{"compound": "Cs₂NaAlBi₂", "space_group": "Ibam", "method": "r2SCAN+rVV10", "n-type DOS effective mass [m_e]": 0.13, "effective density of states in the conduction band at 300 K [cm⁻³]": 1.1e+18, "energy offset of the second conduction band from the first [eV]": 0.23, "hole effective mass mp* [m_e]": 1.3, "mh* (DOS) [m_e]": 3.7, "valence band effective density of states Nv at 300 K [cm⁻³]": 1.8e+20}
{"compound": "ZnMnAl₄Se₈", "space_group": "P4̄", "method": "r2SCAN+rVV10", "n-type DOS effective mass [m_e]": 0.64, "effective density of states in the conduction band at 300 K [cm⁻³]": 1.3e+19, "ΔE to next CB (same spin) [eV]": 0.04, "hole effective mass mp* [m_e]": 3.9, "mh* (DOS) [m_e]": 5.8, "valence band effective density of states Nv at 300 K [cm⁻³]": 3.5e+20}
{"compound": "NaPrO2", "space_group": "I41/amd", "method": "r2SCAN", "n-type DOS effective mass [m_e]": 0.42, "effective density of states in the conduction band at 300 K [cm⁻³]": 6.8e+18, "energy offset of the second conduction band from the first [eV]": 0.41, "hole effective mass mp* [m_e]": 1.0, "mh* (DOS) [m_e]": 9.9, "valence band effective density of states Nv at 300 K [cm⁻³]": 7.9e+20}
{"compound": "Cu₂Mg₃(PO₄)₃", "space_group": "C2/c", "method": "r2SCAN", "n-type DOS effective mass [m_e]": 25, "effective density of states in the conduction band at 300 K [cm⁻³]": 3.2e+21, "ΔE to next CB (same spin) [eV]": 2.74, "hole effective mass mp* [m_e]": 3.2, "mh* (DOS) [m_e]": 8.2, "valence band effective density of states Nv at 300 K [cm⁻³]": 5.9e+20}